DFT results

GeScGaS₄ (space group R3m, rhombohedral) / LDA / formation energy -1.08 eV per atom
ZrWN₂ (space group P6̄m2, hexagonal) / r2SCAN / density of states within about 0.2 eV of the Fermi level 0.386 states/eV per atom / mean Fermi velocity 5.981 10⁵ m/s